Simulation summary

Task: estimate the DFT-r2SCAN result for Na on Mg's site next to interstitial H in MgO (space group Fm-3m) (charge 0, atom: O with 1 H at 0.97 Å, 5 Mg at 2.09 to 2.29 Å and 1 Na at 2.35 Å, 1.0 Å from the defect).
Answer: O Bader charge q (ground state) -1.48 e and O Bader charge variation ΔQ with respect to the perfect lattice 0.19 e

Task: estimate the DFT-r2SCAN result for the (Al_{Zn}–Cu_{Zn}) defect complex in B4 ZnO (charge 0, atom: O with 1 Al at 1.80 Å and 3 Zn at 2.02 to 2.03 Å, 1.8 Å from the defect).
Answer: O Bader charge q (ground state) -1.43 e and O Bader charge variation ΔQ with respect to the perfect lattice -0.16 e

Task: estimate the r²SCAN on r²SCAN+rVV10 geometries result for an O atom (bonded to C; one of 4 alike) of intact adsorbed W(CO)6 on clean anatase TiO2(101) (θ = 0.86 nm⁻²).
Answer: ground-state QTAIM charge of O -1.15 e, O Bader charge (core-hole state, incl. hole charge) -0.70 e, ΔN_Bader of the adsorbate (core-hole state minus ground state, overestimates charge transfer) 0.08 and max–min spread in initial-state O 1s chemical shifts among like atoms 0.09 eV

Task: estimate the r²SCAN on r²SCAN+rVV10 geometries result for an O atom (in a molecule with no bond to the surface; bonded to C; one of 6 alike) of intact adsorbed dicobalt hexacarbonyl tert-butylacetylene on hydroxyl-covered (0001) face of alpha-Al2O3 bearing 15.3 bridged OH groups per square nanometre (θ = 0.73 nm⁻²).
Answer: ground-state QTAIM charge of O -1.15 e and max–min spread in initial-state O 1s chemical shifts among like atoms 0.21 eV

Q: What does DFT-r2SCAN give for the (Li_{Ga}–S_{O}) defect complex in monoclinic Ga2O3 (charge 0, on the Ga site with 4 O at 1.84 to 1.87 Å and the O site with 3 Ga at 1.84 to 1.94 Å, atom: O with 1 S at 1.73 Å, 1 Li at 1.88 Å and 1 Ga at 1.91 Å, 1.3 Å from the defect)?
A: The O Bader charge q (ground state) is -1.16 e and the O Bader charge variation ΔQ with respect to the perfect lattice is 0.14 e.

Q: What does DFT-r2SCAN give for the (Ca_{Hf}–Ta_{Hf}) defect complex in monoclinic HfO2 (space group #14) (net charge -1 e)?
A: The Bader charge on a single O atom at 1.3 Å from the defect centre is -1.24 e, the Bader charge on a single O atom at 1.4 Å from the defect centre is -1.22 e, the Bader charge on a single O atom at 2.4 Å from the defect centre is -1.26 e, the Bader charge on a single O atom at 2.6 Å from the defect centre is -1.28 e, the Bader charge on a single O atom at 2.7 Å from the defect centre is -1.35 e and the Bader charge on a single O atom at 2.8 Å from the defect centre is -1.33 e.

Q: What does r²SCAN on r²SCAN+rVV10 geometries give for an O atom (bonded to C; accepting an H bond from O) of intact adsorbed RuCpEt(CO)2 on OH-terminated m-ZrO2(-111) (4.5 bridging OH nm⁻²) (θ = 0.75 nm⁻²)?
A: The ground-state QTAIM charge of O is -1.19 e, the O Bader charge (core-hole state, incl. hole charge) is -0.73 e and the ΔN_Bader of the adsorbate (core-hole state minus ground state, overestimates charge transfer) is 0.09.

Task: estimate the r²SCAN on r²SCAN+rVV10 geometries result for an O atom (bonded to Mo; accepting an H bond from N; one of 2 alike) of intact adsorbed MoO2Cl2 on NH2/H-terminated AlN(10-10) (one NH2 on each top-layer Al, one H on each top-layer N) (θ = 1.08 nm⁻²).
Answer: ground-state QTAIM charge of O -0.89 e and max–min spread in initial-state O 1s chemical shifts among like atoms 0.10 eV